First-principles data

With r2SCAN+rVV10, we obtain for Ru_6 on hydroxylated m-HfO2(-111) (2.3 terminal and 2.3 bridging OH groups per nm²) (energetically preferred flat adsorption geometry) (remark: the flat form may be barely stable, or a saddle; the flat form isn't level) a shortest Ru-Ru distance in the cluster of 2.23 Å, a d_min to surface O of 2.06 Å, a cluster charge by Bader (QTAIM) partitioning of 0.42 e, a sum of the Hirshfeld spin moments of the cluster atoms of 3.9 Bohr magnetons and an adhesion energy of the cluster to the support, without cluster relaxation energy (positive = attractive) of 7.03 eV.

Calculations on Ru_4/SiO2(101) (α-cristobalite, 2.4 OSiMe3 nm⁻², 2.4 OH nm⁻²) (lowest-energy non-flat-lying structure) with r2SCAN+rVV10 (remark: may include a change of the surface itself; an atom lies within the surface) yield a shortest Ru-Ru distance in the cluster of 2.23 Å, a d_min to surface H of 1.97 Å, a cluster charge by Bader (QTAIM) partitioning of 0.21 e, a sum of the Hirshfeld spin moments of the cluster atoms of 0.1 Bohr magnetons and an adhesion energy of the cluster to the support, without cluster relaxation energy (positive = attractive) of 2.18 eV.